formula, case, method, remark, electric quadrupole coupling constant C_Q of the O-17 nucleus [MHz], η (EFG)
amorphous InGaZnO₄, "O atom (bonded to 2 Ga and 1 Zn; 3.91 Å from the defect) at an O vacancy (charge +2; the missing O was bonded to 2 Ga and 1 Zn; nearest metals Zn at 1.9 Å, Ga at 2.1 Å, Ga at 2.7 Å, In at 3.6 Å and Ga at 3.8 Å)", DFT-r2SCAN, such values missed their lab check; a learned potential made the glass; includes a lasting rearrangement of the glass, 4.62, 0.63